Computed values

Y2BiO2 (I4/mmm), (101) surface, 11.1 Å film
functional: DFT (PBEsol)
mean distance to the closest neighbouring atom: 2.384 Å
film thickness t from the outermost nuclear positions: 9.723 Å
separation of the closest pair of atoms: 2.086 Å